{"formula": "InCuLa₂S₅", "sg": "No. 62", "xc": "r2SCAN + spin-orbit coupling", "valence-band spin-splitting energy [meV]": 0.00, "coefficient α of the SOC-induced valence-band spin splitting [eV Å]": 0.00, "conduction-band spin splitting [meV]": 0.00, "conduction band spin splitting parameter αc [eV Å]": 0.00}
{"formula": "ThBeN₂", "sg": "No. 63", "xc": "r2SCAN + spin-orbit coupling", "valence-band spin-splitting energy [meV]": 0.00, "coefficient α of the SOC-induced valence-band spin splitting [eV Å]": 0.00, "conduction-band spin splitting [meV]": 0.00, "conduction band spin splitting parameter αc [eV Å]": 0.00}
{"formula": "KAl2O2(PO4)", "sg": "C2/c", "xc": "r2SCAN + spin-orbit coupling", "valence-band spin-splitting energy [meV]": 0.00, "coefficient α of the SOC-induced valence-band spin splitting [eV Å]": 0.00, "conduction-band spin splitting [meV]": 0.00, "conduction band spin splitting parameter αc [eV Å]": 0.00}
{"formula": "C₁₃H₁₈BrNO₂S", "sg": "No. 2", "xc": "r2SCAN + spin-orbit coupling", "valence-band spin-splitting energy [meV]": 0.00, "coefficient α of the SOC-induced valence-band spin splitting [eV Å]": 0.00, "conduction-band spin splitting [meV]": 0.00, "conduction band spin splitting parameter αc [eV Å]": 0.00}
{"formula": "barium hexaselenohypodiphosphate", "sg": "No. 14", "xc": "r2SCAN + spin-orbit coupling", "valence-band spin-splitting energy [meV]": 0.00, "coefficient α of the SOC-induced valence-band spin splitting [eV Å]": 0.00, "conduction-band spin splitting [meV]": 0.00, "conduction band spin splitting parameter αc [eV Å]": 0.00}
{"formula": "nitrous anhydride", "sg": "No. 19", "xc": "r2SCAN + spin-orbit coupling", "valence-band spin-splitting energy [meV]": 1, "conduction-band spin splitting [meV]": 0.00}
{"formula": "BeTlSbCl₆", "sg": "No. 143", "xc": "r2SCAN + spin-orbit coupling", "valence-band spin-splitting energy [meV]": 17, "coefficient α of the SOC-induced valence-band spin splitting [eV Å]": 0.06, "conduction-band spin splitting [meV]": 280}
{"formula": "CeBr₃Cl", "sg": "No. 74", "xc": "r2SCAN + spin-orbit coupling", "valence-band spin-splitting energy [meV]": 0.00, "coefficient α of the SOC-induced valence-band spin splitting [eV Å]": 0.00, "conduction-band spin splitting [meV]": 0.00, "conduction band spin splitting parameter αc [eV Å]": 0.00}
{"formula": "Pb₂As₃O₆Br", "sg": "No. 11", "xc": "r2SCAN + spin-orbit coupling", "valence-band spin-splitting energy [meV]": 0.00, "coefficient α of the SOC-induced valence-band spin splitting [eV Å]": 0.00, "conduction-band spin splitting [meV]": 0.00, "conduction band spin splitting parameter αc [eV Å]": 0.00}
{"formula": "ScHS", "sg": "No. 187", "xc": "r2SCAN + spin-orbit coupling", "valence-band spin-splitting energy [meV]": 0.00, "conduction-band spin splitting [meV]": 0.00}
{"formula": "LaInPo2", "sg": "Amm2", "xc": "r2SCAN + spin-orbit coupling", "valence-band spin-splitting energy [meV]": 61, "conduction-band spin splitting [meV]": 13, "conduction band spin splitting parameter αc [eV Å]": 0.97}
{"formula": "AlGaMgSe₄", "sg": "No. 82", "xc": "r2SCAN + spin-orbit coupling", "valence-band spin-splitting energy [meV]": 0.00, "conduction-band spin splitting [meV]": 0.00}
{"formula": "HgRbBrCl₂", "sg": "No. 63", "xc": "r2SCAN + spin-orbit coupling", "valence-band spin-splitting energy [meV]": 0.00, "coefficient α of the SOC-induced valence-band spin splitting [eV Å]": 0.00, "conduction-band spin splitting [meV]": 0.00, "conduction band spin splitting parameter αc [eV Å]": 0.00}
{"formula": "Sr₂P₇Br", "sg": "No. 11", "xc": "r2SCAN + spin-orbit coupling", "valence-band spin-splitting energy [meV]": 0.00, "coefficient α of the SOC-induced valence-band spin splitting [eV Å]": 0.00, "conduction-band spin splitting [meV]": 0.00, "conduction band spin splitting parameter αc [eV Å]": 0.00}
{"formula": "Li3PaSn2S6", "sg": "C2/m", "xc": "r2SCAN + spin-orbit coupling", "valence-band spin-splitting energy [meV]": 0.00, "coefficient α of the SOC-induced valence-band spin splitting [eV Å]": 0.00, "conduction-band spin splitting [meV]": 0.00, "conduction band spin splitting parameter αc [eV Å]": 0.00}
{"formula": "PaCa₂K₃Se₆", "sg": "No. 12", "xc": "r2SCAN + spin-orbit coupling", "valence-band spin-splitting energy [meV]": 0.00, "coefficient α of the SOC-induced valence-band spin splitting [eV Å]": 0.00, "conduction-band spin splitting [meV]": 0.00, "conduction band spin splitting parameter αc [eV Å]": 0.00}
{"formula": "PaPbF₇", "sg": "No. 11", "xc": "r2SCAN + spin-orbit coupling", "valence-band spin-splitting energy [meV]": 0.00, "coefficient α of the SOC-induced valence-band spin splitting [eV Å]": 0.00, "conduction-band spin splitting [meV]": 0.00, "conduction band spin splitting parameter αc [eV Å]": 0.00}
{"formula": "ZrHf₂N₄", "sg": "No. 63", "xc": "r2SCAN + spin-orbit coupling", "valence-band spin-splitting energy [meV]": 0.00, "coefficient α of the SOC-induced valence-band spin splitting [eV Å]": 0.00, "conduction-band spin splitting [meV]": 0.00, "conduction band spin splitting parameter αc [eV Å]": 0.00}
{"formula": "CrSn₃P₆O₂₄", "sg": "No. 146", "xc": "r2SCAN + spin-orbit coupling", "valence-band spin-splitting energy [meV]": 7, "conduction-band spin splitting [meV]": 7}
{"formula": "Cs4B9S9", "sg": "P-1", "xc": "r2SCAN + spin-orbit coupling", "valence-band spin-splitting energy [meV]": 0.00, "coefficient α of the SOC-induced valence-band spin splitting [eV Å]": 0.00, "conduction-band spin splitting [meV]": 0.00, "conduction band spin splitting parameter αc [eV Å]": 0.00}
{"formula": "ScBeRbSe₃", "sg": "No. 63", "xc": "r2SCAN + spin-orbit coupling", "valence-band spin-splitting energy [meV]": 0.00, "coefficient α of the SOC-induced valence-band spin splitting [eV Å]": 0.00, "conduction-band spin splitting [meV]": 0.00, "conduction band spin splitting parameter αc [eV Å]": 0.00}
{"formula": "RbPbInCl4", "sg": "I4mm", "xc": "r2SCAN + spin-orbit coupling", "valence-band spin-splitting energy [meV]": 0.00, "conduction-band spin splitting [meV]": 35, "conduction band spin splitting parameter αc [eV Å]": 0.78}
{"formula": "RhY₂SbO₇", "sg": "No. 74", "xc": "r2SCAN + spin-orbit coupling", "valence-band spin-splitting energy [meV]": 0.00, "coefficient α of the SOC-induced valence-band spin splitting [eV Å]": 0.00, "conduction-band spin splitting [meV]": 0.00, "conduction band spin splitting parameter αc [eV Å]": 0.00}
{"formula": "C18H20N2NiO4", "sg": "P-1", "xc": "r2SCAN + spin-orbit coupling", "valence-band spin-splitting energy [meV]": 0.00, "coefficient α of the SOC-induced valence-band spin splitting [eV Å]": 0.00, "conduction-band spin splitting [meV]": 0.00, "conduction band spin splitting parameter αc [eV Å]": 0.00}
{"formula": "hilgardite-type Ba₂B₅O₉Cl", "xc": "r2SCAN + spin-orbit coupling", "valence-band spin-splitting energy [meV]": 2, "conduction-band spin splitting [meV]": 0.00}
{"formula": "InRbBr₂", "sg": "No. 123", "xc": "r2SCAN + spin-orbit coupling", "valence-band spin-splitting energy [meV]": 0.00, "coefficient α of the SOC-induced valence-band spin splitting [eV Å]": 0.00, "conduction-band spin splitting [meV]": 0.00, "conduction band spin splitting parameter αc [eV Å]": 0.00}
{"formula": "SnMgK₂Te₄", "sg": "No. 121", "xc": "r2SCAN + spin-orbit coupling", "valence-band spin-splitting energy [meV]": 29, "conduction-band spin splitting [meV]": 0.00, "conduction band spin splitting parameter αc [eV Å]": 0.08}
{"formula": "HgZnS2", "sg": "Pmc21", "xc": "r2SCAN + spin-orbit coupling", "valence-band spin-splitting energy [meV]": 0.00, "coefficient α of the SOC-induced valence-band spin splitting [eV Å]": 0.13, "conduction-band spin splitting [meV]": 0.00, "conduction band spin splitting parameter αc [eV Å]": 0.07}
{"formula": "BiSbCl", "sg": "No. 12", "xc": "r2SCAN + spin-orbit coupling", "valence-band spin-splitting energy [meV]": 0.00, "coefficient α of the SOC-induced valence-band spin splitting [eV Å]": 0.00, "conduction-band spin splitting [meV]": 0.00, "conduction band spin splitting parameter αc [eV Å]": 0.00}
{"formula": "AgCs₂Cl₇", "sg": "No. 139", "xc": "r2SCAN + spin-orbit coupling", "valence-band spin-splitting energy [meV]": 0.00, "coefficient α of the SOC-induced valence-band spin splitting [eV Å]": 0.00, "conduction-band spin splitting [meV]": 0.00, "conduction band spin splitting parameter αc [eV Å]": 0.00}
{"formula": "TlK₂Cs₃Br₆", "sg": "No. 12", "xc": "r2SCAN + spin-orbit coupling", "valence-band spin-splitting energy [meV]": 0.00, "coefficient α of the SOC-induced valence-band spin splitting [eV Å]": 0.00, "conduction-band spin splitting [meV]": 0.00, "conduction band spin splitting parameter αc [eV Å]": 0.00}
{"formula": "Zr₂Tl₃LiS₆", "sg": "No. 12", "xc": "r2SCAN + spin-orbit coupling", "valence-band spin-splitting energy [meV]": 0.00, "coefficient α of the SOC-induced valence-band spin splitting [eV Å]": 0.00, "conduction-band spin splitting [meV]": 0.00, "conduction band spin splitting parameter αc [eV Å]": 0.00}